Computed values

Task: estimate the PBEsol (partly with r2SCAN force constants) + T-matrix and Boltzmann transport result for the point defect S_O in cassiterite (tin dioxide) (1e20 neutral defects per cm³ at 300 K, in the relaxation time approximation) (remark: the same calculation in r2SCAN missed its lab check).
Answer: frequency at which the cumulative κ_L reaches 50% of its total 2.6 THz and cutoff phonon mean free path for 50% accumulation of κ_lat 62 nm

Task: estimate the hybrid DFT (HSE06) result for the Zr_Si–O_i pair in alpha-quartz silica (μ_tot(q = +2) = 2 μB, μ_tot(q = +1) = 1 μB) (remark: it has rearranged away from the named sites; one vibration describes it poorly; from an extrapolated curve; such values missed their lab check).
Answer: mean number of phonons emitted (Huang–Rhys factor) on relaxing in charge state +2 from the charge +1 geometry 75

Q: What does DFT (r2SCAN) give for an In atom (bonded to 6 O; 3.77 Å from the defect) at an O vacancy holding one H (charge +1; as H on metal; the missing O was bonded to 4 In; nearest metals In at 2.1 Å, In at 2.2 Å, In at 2.4 Å, In at 2.7 Å and Zn at 3.0 Å) in amorphous In-Ga-Zn oxide (In:Ga:Zn = 2:1:3) (remark: such values missed their lab check, which had only other elements; a learned potential made the glass; the sign means little, as η is near 1)?
A: The ¹¹⁵In nuclear quadrupole coupling constant (C_Q) is 140 MHz and the asymmetry parameter η of the electric field gradient tensor is 0.93.

Task: estimate the DFT (r2SCAN) result for dissolved Ca in TiSi in Pnma (rich limits set by the pure elements or spontaneous vacancies, ignoring other compounds) (remark: this method missed its lab check; this route is in doubt).
Answer: equilibrium activation energy for diffusion by the Si vacancy mechanism, relative to its most stable site (Ti-rich limit) 3.32 eV and equilibrium E_a for Si-vacancy-assisted diffusion from the ground-state site, Si-rich 8.15 eV

Task: estimate the r2SCAN ΔSCF on r2SCAN+rVV10 geometries result for a Cl atom (bonded to Al of the surface) of the adsorbed product of the step SiCl4 → SiCl3* + Cl* on bare Al(111) (coverage 0.91 per nm²) (remark: not checked against measurements; the product may have lower forms).
Answer: Cl 2p3/2 binding energy shift relative to Cl bonded to Si in gas-phase SiCl4 (work function of the adsorbate-free surface added) -4.64 eV, Cl 2p3/2 BE shift, initial-state part (adsorbate-free surface WF added, reference: Cl bonded to Si in gas-phase SiCl4) -2.00 eV and electronic relaxation part of the work-function-corrected chlorine 2p3/2 XPS shift vs. Cl attached to Si in SiCl4 vapour (Φ of the adsorbate-free surface added) -2.64 eV

Task: estimate the hybrid DFT (HSE06) result for the Be_C–O_C pair in diamond (carbon) (μ_tot(q = -1) = 1 μB, μ_tot(q = -2) = 0 μB).
Answer: generalised configuration coordinate offset ΔQ between the -1 and -2 charge states 0.62 amu^½ Å and largest shift in atomic position between the relaxed -1 and -2 charge states 0.14 Å

Q: What does rev-vdW-DF2 give for the band of the bend of OH bonded to two Hf (the 3rd highest in wavenumber of 6 such; one mode per cell) at the reacting site before the step O-H* + O-HfCl3* → (O)2HfCl2* + HCl (earlier: HfCl4 binds at O-H and loses Cl as HCl) on amorphous HfO2 slab bearing 6.7 OH per square nanometer of surface (A_cell = 1.2 nm²) (remark: such values missed their lab check in r2SCAN+rVV10; one small patch, and a learned potential made the glass)?
A: The harmonic wavenumber is 863 cm⁻¹.

Q: What does ωB97X-D3(BJ) give for the transition state of the gas-phase protolysis Ru(CH2CHCH2)2(cod) + HCl → Ru(CH2CHCH2)(cod)Cl + CH3CHCH2 (singlet path, step 2 of 2; cod: 1,5-cyclooctadiene)?
A: The Ru–C distance (bond broken in the reaction) is 2.18 Å, the Mayer bond order of the reaction's scissile Ru–C bond is 1.34, the H–Cl distance (bond broken in the reaction) is 2.46 Å, the Mayer bond order of the reaction's scissile H–Cl bond is 0.06, the Ru-Cl bond distance (bond that forms during the reaction) is 3.65 Å and the Mayer bond order of the Ru–Cl bond formed in the reaction is 0.17.

Task: estimate the DFT (r2SCAN) result for the 12 O atoms (those within 4 Å of the defect) at an O vacancy (charge +2; the missing O was bonded to 1 In, 1 Ga and 1 Zn; nearest metals Ga at 2.1 Å, Zn at 2.1 Å, In at 2.2 Å, Ga at 3.1 Å and Ga at 3.3 Å) in non-crystalline In–Ga–Zn oxide with [In]:[Ga]:[Zn] = 3:2:1 (remark: not checked against measurements; a learned potential made the glass; without the cell's charged background, about 0.2 eV higher per unit of positive charge).
Answer: mean initial-state ΔE_B(O 1s) relative to the same atoms with no defect 0.32 eV

Q: What does DFT-PBEsol give for the band of the Ru-F stretch of F bonded to Mo and Ru (mixed with the antisymmetric Mo-F stretch of F bonded to Mo and Ru; 3 modes per cell) at the reacting site after the step MoF6 → MoF5* + F* on clean (0001) surface of ruthenium (A_cell = 1.0 nm²) (remark: not checked against measurements; the product may have lower forms)?
A: The IR intensity per cell with the field normal to the surface is 8.2 km/mol.

Q: What does RPBE ΔSCF on r2SCAN+rVV10 geometries give for an I atom (in H2ISi; bonded to Si, and to Ti of the surface) of the adsorbed product of the step SiH2I2 → SiH2I* + I* on TiN(100) (clean surface) (surface coverage 0.86 nm⁻²) (remark: not checked against measurements; the program warned about the relaxation's electronic state; the product may have lower forms)?
A: The I 3d5/2 binding energy shift relative to I bonded to Si in gas-phase SiH2I2 (work function of the adsorbate-free surface added) is -3.75 eV.

Q: What does DFT (r2SCAN) give for an O atom (bonded to 1 In, 2 Ga and 1 Zn; 2.67 Å from the defect) at an O vacancy (charge 0; the missing O was bonded to 1 In, 1 Ga and 2 Zn; nearest metals Ga at 1.5 Å, Zn at 1.7 Å, Zn at 2.1 Å, In at 2.4 Å and Zn at 3.4 Å) in non-crystalline In–Ga–Zn oxide with [In]:[Ga]:[Zn] = 4:2:3 (remark: such values missed their lab check; a learned potential made the glass; the sign means little, as η is near 1)?
A: The C_Q (e²qQ/h) of ¹⁷O is 4.05 MHz and the asymmetry parameter η of the electric field gradient tensor is 0.94.